| crystal | symmetry | method | density ρ [g/cc] | energy relative to the most stable decomposition products [meV/atom] |
|---|---|---|---|---|
| (P2I4)(NH3) | P1 | r2SCAN+D4 | 3.57 | 108 |